CrAsO4 (Cmmm); r2SCAN+U and HSE06; electronic permittivity: 4.58; ionic permittivity: 7.46; refractive index: 2.14; birefringence: 0.190; reflectance below the gap: 0.132; electronic polarisability: 7.42 Å³ per formula unit
CaSe5Sn4 (No. 71), holes; HSE06+SOC; Seebeck coefficient at 900 K (doping 1e+18 per cm³): 69 μV/K; Seebeck coefficient at 900 K (doping 1e+19 per cm³): 177 μV/K; Seebeck coefficient at 900 K (doping 1e+20 per cm³): 153 μV/K
InNbO3 (No. 148); HSE06+SOC; undoped conductivity over relaxation time (900 K): 0.0010 ×10¹⁸ per Ω m s
sulvanite-type Cu3VTe4 (P-43m); r2SCAN+rVV10; highest phonon frequency: 302 cm-1; mean phonon frequency: 149 cm-1; Debye temperature of the mean phonon frequency: 287 K; widest phonon gap: 98 cm-1; zero point energy: 27.8 meV/atom; isochoric specific heat at 298 K: 0.252 J/(g K)